Computed values

LAK on r²SCAN geometries run on InGaZnO4 (R3m) with La on 11.1% of the In sites (1.4×10²¹ cm⁻³), crystal with Ga and Zn in separate layers, periodic array of neutral dopants, at the undoped r2SCAN lattice, no spin-orbit coupling (remark: not checked against measurements) finished: shift of the valence band edge on doping (aligned at the host's cores) = 0.008 eV, spectral weight kept by the valence band edge = 98 %, share of the valence band edge on La = 0.1 %, shift of the conduction band edge on doping (aligned at the host's cores) = 0.169 eV, spectral weight kept by the conduction band edge = 93 %, share of the conduction band edge on La = 0.4 %
TASK on r²SCAN geometries run on Al-site-doped AlN (P63mc, [Ge]/([Ge]+[Al]) = 2.78%, N_Ge = 1.3×10²¹ cm⁻³), periodic array of neutral dopants, at the undoped r2SCAN lattice, no spin-orbit coupling (remark: not checked against measurements) finished: shift of the valence band edge on doping (aligned at the host's cores) = 0.000 eV, spectral weight kept by the valence band edge = 95 %, share of the valence band edge on Ge = 0.7 %, spin splitting of the valence band edge (minority minus majority) = 0.048 eV
HSE06 on r²SCAN geometries run on heavily doped BP (F-43m) with 1.56% substitution of B by Sn ([Sn] = 6.7×10²⁰ cm⁻³), periodic array of neutral dopants, at the undoped r2SCAN lattice, no spin-orbit coupling (remark: not checked against measurements) finished: shift of the valence band edge on doping (aligned at the host's cores) = 0.011 eV, spectral weight kept by the valence band edge = 97 %, share of the valence band edge on Sn = 1.9 %, shift of the conduction band edge on doping (aligned at the host's cores) = -0.084 eV, spectral weight kept by the conduction band edge = 97 %, share of the conduction band edge on Sn = 3.1 %
LAK on r²SCAN+rVV10 geometries run on 2H-MoS2 (P63/mmc) with Sb on 1% of the S sites (3.7×10²⁰ cm⁻³), bulk layered crystal, periodic array of neutral dopants, at the undoped r2SCAN+rVV10 lattice, no spin-orbit coupling (remark: not checked against measurements) finished: shift of the valence band edge on doping (aligned at the host's cores) = 0.047 eV, spectral weight kept by the valence band edge = 97 %, share of the valence band edge on Sb = 1.8 %, shift of the conduction band edge on doping (aligned at the host's cores) = 0.004 eV, spectral weight kept by the conduction band edge = 98 %, share of the conduction band edge on Sb = 0.3 %
LAK on r²SCAN geometries run on AlP (F-43m) with Zn on 1.56% of the Al sites (3.8×10²⁰ cm⁻³), periodic array of neutral dopants, at the undoped r2SCAN lattice, no spin-orbit coupling (remark: not checked against measurements) finished: shift of the valence band edge on doping (aligned at the host's cores) = 0.103 eV, spectral weight kept by the valence band edge = 79 %, share of the valence band edge on Zn = 4.6 %, shift of the conduction band edge on doping (aligned at the host's cores) = 0.033 eV, spectral weight kept by the conduction band edge = 99 %, share of the conduction band edge on Zn = 0.5 %
HSE06 on r²SCAN geometries run on N-site-doped AlN (P63mc, [Te]/([Te]+[N]) = 6.25%, N_Te = 3.0×10²¹ cm⁻³), periodic array of neutral dopants, at the undoped r2SCAN lattice, no spin-orbit coupling (remark: not checked against measurements; the structure may be peculiar to so small a cell) finished: shift of the valence band edge on doping (aligned at the host's cores) = 0.530 eV, spectral weight kept by the valence band edge = 54 %, share of the valence band edge on Te = 33 %, spin splitting of the valence band edge (minority minus majority) = 0.021 eV
DFT-r2SCAN run on Ta-substituted α-Ga2O3 (R-3c, 1.56% Ta on the Ga site, 6.5×10²⁰ cm⁻³), periodic array of neutral dopants, at the undoped r2SCAN lattice, site symmetry 1, no spin-orbit coupling (remark: not checked against measurements; another form is close in energy, and other methods may prefer it) finished: shift of the valence band edge on doping (aligned at the host's cores) = -0.029 eV, spectral weight kept by the valence band edge = 97 %, share of the valence band edge on Ta = 0.0 %, spin splitting of the valence band edge (minority minus majority) = 0.002 eV, shift of the conduction band edge on doping (aligned at the host's cores) = 0.015 eV, spectral weight kept by the conduction band edge = 99 %